Calculated properties

Within rev-vdW-DF2//r²SCAN+rVV10, the reaction O-H* + Hf(OiPr)4 → O-Hf(OiPr)3* + iPrOH (Hf(OiPr)4 = tetraisopropoxohafnium) at a full inhibitor layer of (dimethylamino)trimethylsilane (bound by SiMe3(NMe2) + H* → SiC3H9* + C2H7N; 2.8 per nm²) on a-SiO$_2$ (4.1 OH/nm²) (1.45 nm² cell) (remark: not checked against measurements; one patch of a glass that a learned potential made; the slab has a lower form) is found to have a ΔE$_{TS}$ (vs. separated reactants) of 0.77 eV, an activation energy from the adsorbed state of 1.54 eV, a TS energy on the inhibited surface relative to that on the uninhibited surface, each at its best site of 1.94 eV, a reaction energy with the products still adsorbed, referenced to the separated reactants of 0.69 eV and an overall reaction energy, separated reactants to separated products of 0.64 eV.
The reaction [C5HF6O2]* + MoCl5 → Cl* + [C5HF6O2]MoCl4 at a full inhibitor layer of hexafluoroacetylacetone (enol) (bound by Hhfac + NH2* → C5HO2F6* + NH3; 1.7 per nm²), less one molecule per cell, on non-crystalline Si$_3$N$_4$ with 4.3 surface NH$_2$ and 4.3 surface NH per square nanometer (1.16 nm² cell) was studied in r²SCAN+rVV10 (remark: not checked against measurements; a higher saddle may lie on the way; its edge-sharing tetrahedra may be unusually reactive; one patch of a glass that a learned potential made; other bonds change too; the slab has a lower form), where its ΔE$_{TS}$ (vs. separated reactants) equals 0.73 eV and its activation energy from the adsorbed state equals 1.98 eV.
Within r²SCAN+rVV10, the reaction HfCp(NMe2)3 → C11H22HfN3* + H* (by C-H scission; HfCp(NMe2)3 = (cyclopentadienyl)tris(dimethylamido)hafnium) at a full inhibitor layer of butylamine (bound by BuNH2 → C4H10N* + ½ H2; 2.5 per nm²) on bare Ru(0001) surface (1.57 nm² cell) (remark: not checked against measurements; the inhibitors move aside, over an unknown barrier) is found to have a ΔE$_{TS}$ (vs. separated reactants) of 0.39 eV, an activation energy from the adsorbed state of 1.27 eV, a TS energy on the inhibited surface relative to that on the uninhibited surface, each at its best site of 3.44 eV and a reaction energy with the products still adsorbed, referenced to the separated reactants of -1.09 eV.
The reaction O-H* + MoO2Cl2 → O-MoO2Cl* + HCl at a full inhibitor layer of chlorotrimethylsilane (bound by SiMe3Cl + H* → SiC3H9* + HCl; 2.7 per nm²) on amorphous Al2O3 with 7.2 OH per nm² (1.11 nm² cell) was studied in rev-vdW-DF2//r²SCAN+rVV10 (remark: not checked against measurements; one patch of a glass that a learned potential made; the slab has a lower form), where its ΔE$_{TS}$ (vs. separated reactants) equals 0.38 eV, its activation energy from the adsorbed state equals 0.83 eV, its reaction energy with the products still adsorbed, referenced to the separated reactants equals -0.18 eV and its overall reaction energy, separated reactants to separated products equals -0.03 eV.
The reaction Hf(MeCp)2Me2 → HfC13H15* + H* + H* + CH3* (in which further bonds part too; Hf(MeCp)2Me2 = dimethylbis(methylcyclopentadienyl)hafnium) on bare W(110) surface (1.13 nm² cell) was studied in optB88-vdW//r²SCAN+rVV10 (remark: r2SCAN+rVV10 missed its lab check on barriers; a higher saddle may lie on the way; crowded by its periodic images; other bonds change too), where its ΔE$_{TS}$ (vs. separated reactants) equals -1.66 eV.
Within ωB97M-V//r²SCAN+rVV10, the reaction [C5H7O2]* + Ru(EtCp)2 → EtCp* + [C5H7O2]Ru(EtCp)* (Ru(EtCp)2 = bis(ethylcyclopentadienyl)ruthenium) at a full inhibitor layer of acetylacetone (enol) (bound by Hacac + OH* → C5H7O2* + H2O; 3.3 per nm²) on a-HfO$_2$ (6.7 OH/nm²) (1.19 nm² cell) (remark: not checked against measurements; from a constrained structure, not a true saddle; one patch of a glass that a learned potential made) is found to have a ΔE$_{TS}$ (vs. separated reactants) of 4.01 eV.